DFT results

- MoSi2 [#139], unsupported (001) film with a thickness of 0.78 nm, made, 6 atomic layers, Si termination top and bottom, bulk-truncated d12(Si–Mo) = 1.29 Å, ordered F adatoms (9.7 nm⁻²) on the top face only, 300 K, I ∥ [110]: RPBE on rescaled r2SCAN geometries (remark: not checked against measurements) ballistic conductance per width 5.59 G₀/nm, ballistic conductance per cross-sectional area 0.549 ×10¹⁵ S/m², ratio to the bulk's ballistic conductance per area 4.74, ratio to the bulk's conductivity (at the same constant relaxation time) 3.35
- Ag [#225], unsupported (111) film with a thickness of 0.71 nm, made, 3 monolayers, 300 K, transport along [1-21]: PBEsol + non-self-consistent spin-orbit coupling on rescaled r2SCAN geometries (remark: not checked against measurements) ballistic conductance per width 8.28 G₀/nm, ballistic conductance per cross-sectional area 0.914 ×10¹⁵ S/m², ratio to the bulk's ballistic conductance per area 1.03, ratio to the bulk's conductivity (at the same constant relaxation time) 1.00
- Mo3Al [Pm-3n], free-standing 0.93 nm thick (100) film, 7 atomic layers, both faces Al/Mo-terminated, 300 K, current along the less conductive in-plane <100> axis: DFT (r2SCAN) (remark: not checked against measurements) ballistic conductance per width (Fermi level shifted by -0.2 eV) 7.52 G₀/nm, ballistic conductance per width (Fermi level shifted by -0.1 eV) 7.77 G₀/nm, ballistic conductance per width (Fermi level shifted by +0.1 eV) 6.75 G₀/nm, ballistic conductance per width (Fermi level shifted by +0.2 eV) 7.24 G₀/nm
- MoP [#187], unsupported (10-10) film with a thickness of 1.12 nm, made, 8 atomic layers thick, inequivalent surfaces, P termination on top, current in the [0001] direction at 300 K: PBEsol on rescaled r2SCAN geometries (remark: not checked against measurements) ballistic conductance per width (Fermi level shifted by -0.2 eV) 9.43 G₀/nm, ballistic conductance per width (Fermi level shifted by -0.1 eV) 8.08 G₀/nm, ballistic conductance per width (Fermi level shifted by +0.1 eV) 8.51 G₀/nm, ballistic conductance per width (Fermi level shifted by +0.2 eV) 7.70 G₀/nm
- ZrN [#225], unsupported (110) film with a thickness of 0.65 nm, made, 4 monolayers, 300 K, transport along [1-10]: PBEsol + non-self-consistent spin-orbit coupling on rescaled r2SCAN geometries (remark: not checked against measurements; functionals differ widely on its moments) ballistic conductance per width 6.30 G₀/nm, ballistic conductance per cross-sectional area 0.759 ×10¹⁵ S/m², ratio to the bulk's ballistic conductance per area 0.665, ratio to the bulk's conductivity (at the same constant relaxation time) 0.404
- IrAl [#221], unsupported (100) film with a thickness of 1.05 nm, made, 7 atomic layers thick, Al-terminated top and bottom, current in the [011] direction at 300 K: RPBE on rescaled r2SCAN geometries (remark: not checked against measurements) ballistic conductance per width (Fermi level shifted by -0.2 eV) 5.61 G₀/nm, ballistic conductance per width (Fermi level shifted by -0.1 eV) 5.91 G₀/nm, ballistic conductance per width (Fermi level shifted by +0.1 eV) 7.65 G₀/nm, ballistic conductance per width (Fermi level shifted by +0.2 eV) 9.07 G₀/nm
- NiAl [#221], unsupported (110) film with a thickness of 1.21 nm, made, slab of 6 atomic layers, ordered H adlayer (8.6 atoms/nm²) on the top surface, 300 K, transport along [001]: DFT (r2SCAN) (remark: not checked against measurements) ballistic conductance per width 12.2 G₀/nm, ballistic conductance per cross-sectional area 0.779 ×10¹⁵ S/m², ratio to the bulk's ballistic conductance per area 0.789, ratio to the bulk's conductivity (at the same constant relaxation time) 0.605, ratio to the clean film's ballistic conductance (along the same crystal direction) 0.781
- CoSi2 [#225], unsupported (110) film with a thickness of 0.75 nm, made, slab of 4 atomic layers, ordered H adlayer (5 atoms/nm²) on the top surface, 300 K, transport along [001]: RPBE on rescaled r2SCAN geometries (remark: not checked against measurements) ballistic conductance per width (Fermi level shifted by -0.2 eV) 4.51 G₀/nm, ballistic conductance per width (Fermi level shifted by -0.1 eV) 5.13 G₀/nm, ballistic conductance per width (Fermi level shifted by +0.1 eV) 4.32 G₀/nm, ballistic conductance per width (Fermi level shifted by +0.2 eV) 3.33 G₀/nm
- Al3Sc [Pm-3m], free-standing 2.36 nm thick (111) film, 10 atomic layers, 300 K, current along [1-21]: RPBE on rescaled r2SCAN geometries (remark: not checked against measurements) ballistic conductance per width 12.1 G₀/nm, ballistic conductance per cross-sectional area 0.391 ×10¹⁵ S/m², ratio to the bulk's ballistic conductance per area 0.703, ratio to the bulk's conductivity (at the same constant relaxation time) 0.446
- VSi2 [#180], unsupported (0001) film with a thickness of 0.42 nm, made, 2 monolayers, 300 K, transport along [11-20]: PBEsol on rescaled r2SCAN geometries (remark: not checked against measurements) ballistic conductance per width (Fermi level shifted by -0.2 eV) 2.83 G₀/nm, ballistic conductance per width (Fermi level shifted by -0.1 eV) 2.19 G₀/nm, ballistic conductance per width (Fermi level shifted by +0.1 eV) 2.97 G₀/nm, ballistic conductance per width (Fermi level shifted by +0.2 eV) 3.75 G₀/nm
- Mo [#229], unsupported (100) film with a thickness of 0.63 nm, made, 4 monolayers, 300 K, transport along [001]: PBEsol on rescaled r2SCAN geometries (remark: not checked against measurements; functionals differ widely on its moments) ballistic conductance per width (Fermi level shifted by -0.2 eV) 11.4 G₀/nm, ballistic conductance per width (Fermi level shifted by -0.1 eV) 12.6 G₀/nm, ballistic conductance per width (Fermi level shifted by +0.1 eV) 9.30 G₀/nm, ballistic conductance per width (Fermi level shifted by +0.2 eV) 8.41 G₀/nm
- Ir [#225], unsupported (100) film with a thickness of 0.77 nm, made, slab of 4 atomic layers, ordered Cl adlayer (6.7 atoms/nm²) on the top surface, 300 K, transport along [011]: RPBE on rescaled r2SCAN geometries (remark: not checked against measurements) ballistic conductance per width 13.8 G₀/nm, ballistic conductance per cross-sectional area 1.37 ×10¹⁵ S/m², ratio to the bulk's ballistic conductance per area 0.688, ratio to the bulk's conductivity (at the same constant relaxation time) 0.394, ratio to the clean film's ballistic conductance (along the same crystal direction) 0.627